First-principles data

orthorhombic HfO2 (space group Pbcn); a calculation of effective masses (r²SCAN on HSE06's structure, without spin-orbit coupling); distance from the holes' edge to the other spin's: 0.00 eV